Computed values

La3Au3Sb4 (space group I-43d) / LMBJ / hole mass (harmonic mean over directions) 0.643 m_e
Re2Se5Sn2Te3 (space group P3m1), at p = 2 GPa / r2SCAN (remark: doubtful: the average over energy may be far from the value at the Fermi level itself, and can even change the other way) / density of states within about 0.4 eV of the Fermi level 0.525 states/eV per atom
MoS2Se4V2 (space group P3m1) / vdW-DF-cx (remark: doubtful: it includes the strain energy of another functional's geometry) / formation energy -0.89 eV/atom
BiSbS4 (space group P-1) / HSE06+D3 (remark: doubtful: the cells may differ in a second way, such as a distortion that only some of them made, so their differences needn't come from the stated change) / calculated band gap 1.60 eV
Al3Ni3RuTi (space group Amm2), under uniaxial strain of +1.6% in the [100] direction, other dimensions fixed / MS0 / density of states within about 0.2 eV of the Fermi level 0.613 states/eV per atom
BaO8Sr3 (space group Fmmm), -2% uniaxial strain parallel to [001] / RS-DDH / calculated band gap 5.36 eV
NbS (space group P4/nmm) / HSE06 / density of states within about 0.2 eV of the Fermi level 0.431 states/eV per atom
Cr3PtAu4 (space group P2/m), +2.4% uniaxial strain along [100] / PBEsol / lattice constant a 5.728 Å / lattice constant b 3.866 Å / lattice constant c 5.632 Å / density 15.16 g/cm³ / mean distance to the nearest neighbour 2.765 Å / shortest distance from Pt to its first shell of neighbours 2.795 Å
BaCrS2 (space group P4/nmm), biaxially strained by +3% in the (001) plane / PBEsol / net magnetic moment 1.00 μB/atom
MoN3TiV (space group P3m1) / PBEsol / density 7.108 g/cm³ / mean distance to the nearest neighbour 2.074 Å / lattice constant a 2.924 Å / lattice constant c 7.470 Å / mean distance from the Mo site to its 6 nearest neighbours 2.158 Å
Ti4W5 (space group P-3m1), biaxially strained by +1% in the (10-10) plane / HSE06 / calculated band gap 0.00 eV
TiNbPd8 (space group P4/m), at 4 GPa / r2SCAN / lattice constant a 6.219 Å / lattice constant c 3.824 Å / density 11.14 g/cm³ / mean distance to the nearest neighbour 2.729 Å / shortest distance from Ti to its first shell of neighbours 2.722 Å / longest distance from Ti to its first shell of neighbours 2.787 Å
Co4Fe4Ga4NbTa3 (space group P-43m), biaxially strained by +1.5% in the (111) plane / PET-OMat-S (machine-learned potential) / energy relative to the unstrained cell 6.885 meV/atom / mean in-plane stress, positive in tension 5.523 GPa
SZn (space group P6_3mc), at p = 5 GPa / r2SCAN / calculated band gap 2.99 eV; vs experimental value: SZn (zinc blende, F-43m) at ambient pressure: band gap 3.7 eV
F3H6O3V (space group R3m), at p = 3 GPa / r2SCANh (remark: doubtful) / calculated band gap 2.74 eV
Se2Sn (space group Pa-3) / MACE-MPA-0 (machine-learned potential) (remark: doubtful: it includes the strain energy of another functional's geometry) / energy relative to the P21/c structure 173.3 meV/atom
LiVTe2 (space group P63/mmc) / PET-MAD-S 1.6 (machine-learned potential) / lowest optical phonon at the zone centre (negative if imaginary) 36.95 cm⁻¹
VCo4Ga3 (space group Cmmm), Cmmm order with 42% unlike pairs / PET-OMat-S (machine-learned potential) / shear modulus (Hill average) 63.83 GPa / Young's modulus (Hill average) 169.9 GPa / highest zone-centre vibration of the computed cell 299.1 cm⁻¹ / energy relative to the I4/mmm order 8.247 meV/atom / Poisson's ratio (Hill average) 0.331 / longitudinal speed of sound in a polycrystal 5.432 km/s
MgO5V2 (space group Cmcm), -1.2% uniaxial strain parallel to [001] / r2SCAN / net magnetic moment 0.25 μB/atom
SSc2Te2 (space group R-3m) / HSE06+D3 / calculated band gap 0.56 eV
Hg3ZnSe2Te2 (space group Pmm2) / PBEsol / lowest optical phonon at the zone centre (negative if imaginary) 18.94 cm⁻¹
ilmenite-type CaO3Sn, [1-100], [11-20] shear strain component = +1.5% / M08-SO / onset of strong absorption (10 per μm) 7.833 eV / reflectance at 589 nm 6.751 % / refractive index at 589 nm 1.702 / extinction coefficient at 589 nm 0.000 / refractive index at 193 nm 1.875 / extinction coefficient at 193 nm 0.000
As3Ge2Hg2P (space group P1) / SevenNet-l3i5 (machine-learned potential) / bulk modulus 59 GPa
BPbZr2 (space group R-3m), lattice fixed to that of Zr2GaB / PBEsol (remark: doubtful) / mean Fermi velocity 4.944 10⁵ m/s